{"formula": "RbKCoO₃ (rubidium potassium cobalt oxide)", "sg": "P2₁/m, no. 11", "xc": "r²SCAN+U", "net magnetization [μ_B/atom]": 0.00}
{"formula": "YSiBO5", "sg": "P3121", "xc": "DFT (r2SCAN)", "hydrostatic pressure coefficient of the energy gap [meV/GPa]": 33.9, "calculated band-gap deformation potential dE_g/d ln V [eV]": -5.39, "calculated volume deformation potential of the minimum direct band gap [eV]": -5.39, "B [GPa]": 159}